Calculated properties

Crystal	Functional	Remark	Hirshfeld charge on the Mo in the product [e]
the gas-phase oxidative addition Mo(C6H6)(CO)2 + SiH2Cl2 → Mo(SiH2Cl)(C6H6)Cl(CO)2	ωB97X-D3(BJ)	the path may end in a higher isomer of the product	0.28